DFT results

An In atom (neighbours O at 2.07, 2.09, 2.14, 2.15 and 2.24 Å; nearest metal Zn at 2.92 Å; 2.34 Å from the defect) at an O vacancy (charge +2; the missing O was bonded to 2 In and 1 Zn; nearest metals Zn at 2.3 Å, In at 2.3 Å, In at 2.5 Å, Zn at 3.0 Å and Zn at 3.1 Å) in indium zinc oxide (amorphous, 5 In per 1 Zn) was studied in r²SCAN (remark: such values missed their lab check, which had only other elements; a learned potential made the glass), where its quadrupole coupling C_Q of ¹¹⁵In equals 218 MHz and its field-gradient asymmetry η equals 0.87.
The recoil ejection of Br from the surface of HBr-dosed clean amorphous HfO2, 0.8 HBr/nm² (momentum imparted along the outward normal to the topmost atom, Br, held to the surface by 1 Br-Hf bond, 1.19 nm² surface cell at 0 K) was studied in PBEsol on r²SCAN geometries (remark: not checked against measurements; a learned potential made the glass), where its frozen-atom removal energy (to take neutral Br far away with every atom frozen) equals 5.06 eV.
Within DD-PBE0 on HSE06 geometries, the (F_i + Zr_Si) complex in quartz (O2Si) (P3_221, #154) (charge 0, spin 1/2, about C1 symmetry, nucleus: O with 2 Si at 1.61 Å, 2.42 Å from the atom with the most spin) is found to have an isotropic ¹⁷O hyperfine coupling a of -7.86 MHz, an axial ¹⁷O hyperfine coupling b (A∥ = a + 2b) of -6.65 MHz, a quadrupole coupling eQVzz/h of ¹⁷O of -4.59 MHz and a net spin on the atom (in its Voronoi cell) of 0.032 electrons.
An O atom (bonded to 1 In and 2 Ga; 3.07 Å from the defect) at an O vacancy holding one H (charge -1; as H on metal; the missing O was bonded to 1 In and 2 Ga; nearest metals In at 1.9 Å, Ga at 2.0 Å, Ga at 2.8 Å, Ga at 3.5 Å and Ga at 3.6 Å) in amorphous In-Ga oxide (In:Ga = 1:5) was studied in r²SCAN (remark: not checked against measurements; a learned potential made the glass; it may ionize in a larger cell; metals trap two of the electrons, and in HSE06 such forms are almost never as stable as charge +1; without the cell's charged background, about 0.2 eV higher per unit of positive charge; with the core hole its sign may differ), where its initial-state O 1s binding-energy shift (relative to its element's mean in the defect-free film) equals -0.37 eV and its initial-state O 1s binding-energy shift (relative to the same atom without the defect) equals -0.17 eV.
Within r²SCAN+rVV10 + harmonic transition-state theory on rescaled rev-vdW-DF2 geometries and vibrations, migration of the P atom deeper into RuAl at its Al-terminated (100) surface (1.4 P·nm⁻², most stable surface site → most stable 2.15–4.3 Å subsurface site) (remark: not checked against measurements; the saddle leads to a state with a displaced host atom) is found to have a log10 of the rate constant in s⁻¹ (200 °C) of -34.7, a log10 of the rate constant in s⁻¹ (300 °C) of -26.5 and a log10 of the rate constant in s⁻¹ (400 °C) of -20.8.
An O atom (bonded to 3 Ga; 2.95 Å from the defect) at interstitial H (charge -1; as H on metal; nearest metals Ga at 1.6 Å, Ga at 2.0 Å, Ga at 3.1 Å, Ga at 3.6 Å and Ga at 3.6 Å) in a-Ga2O3 was studied in r²SCAN (remark: such values missed their lab check; a learned potential made the glass; usually not the lowest form at this charge), where its quadrupole coupling C_Q of ¹⁷O equals 4.96 MHz and its field-gradient asymmetry η equals 0.48.
the gas-phase abstraction SiCl(CH3)3 + GeH3 → Si(CH3)3 + GeH3Cl was studied in PBE0-D3(BJ)//ωB97X-D3(BJ) (remark: the same calculation in ωB97M-V missed its lab check on activation energies), where its activation enthalpy at 298 K (from separated reactants, doublet path) equals 97.7 kJ/mol.
Within rev-vdW-DF2, the reaction Ni(CH2CHCH2)(Cp)* + H* → Ni(Cp)* + CH3CHCH2* on Ni/Si-terminated NiSi(111) precovered with 2.6 H per nm² (A = 1.16 nm²) (remark: this method missed its lab check on clean surfaces' barriers; the layer rearranges into a higher form than its reference, and a lower one may exist; the path may rise further; only an estimate, as no saddle converged) is found to have an activation barrier from the separately adsorbed reactants of 0.59 eV.
An In atom (bonded to 6 O; 2.83 Å from the defect) at interstitial H (charge -1; as H on metal; nearest metals Ga at 1.8 Å, In at 1.9 Å, Ga at 2.6 Å, In at 2.8 Å and Zn at 3.5 Å) in a-InGaZnO4 cooled at a rate of 3 × 10¹² K/s was studied in r²SCAN (remark: such values missed their lab check, which had only other elements; a learned potential made the glass; usually not the lowest form at this charge; includes a lasting rearrangement of the glass), where its quadrupole coupling C_Q of ¹¹⁵In equals -294 MHz and its field-gradient asymmetry η equals 0.79.
peroxyacetic acid/HF oxidation of the Si-Si bond in the silicon cluster model SiH(SiH3)F-SiH3, in water (stepwise oxidation mechanism, with 3 additional explicit waters, etchant as a preformed complex at 1 M) was studied in ωB97M-V/C-PCM//B3LYP-D4 (remark: this method missed its lab check), where its Gibbs energy barrier at 25 °C (largest rise from the reactants or any minimum reached first) equals 92.4 kJ/mol and its log10 of the Eyring rate per bond in s⁻¹ (25 °C, 1 mol/L of preassociated etchant) equals -3.4.
Within r²SCAN+rVV10, the reaction Mg-O + NH3 → Mg-NH2 + H-O of one molecule with one Mg-O bond in CaMgSi2O6 (amorphous) (at one 2.1 Å bond picked for a low transition state, with the attacked Mg bonded to 5 O, and the leaving O to 1 Si, 2 Mg and 1 Ca at angles of 94°, 96° and 163° to the bond, in the product) (remark: a learned potential made the glass; other bonds change too) is found to have a Bader charge of the attacked Mg of 1.68 e, a Bader charge of the leaving O of -1.56 e, a Bader charge of the molecule's N of -1.46 e and a Bader charge of the transferred H of 0.66 e.
gaseous Sc(CH3NC(CH2)NCH3)Cp2 was studied in ωB97X-D3(BJ), where its dipole moment equals 2.46 D.